First-principles data

At the r2SCAN+rVV10 level, Fe_5 cluster supported on a WS₂ monolayer (lowest heaped or upright form) shows a d_min(Fe-Fe) in the cluster of 2.30 Å, a shortest distance to a surface S atom of 2.27 Å, a net Bader charge of the cluster of 1.06 e, a net spin magnetization of the cluster by Hirshfeld partitioning of 15.9 μ_B and an adhesion energy relative to the free cluster frozen in its supported geometry (positive = bound) of 2.60 eV.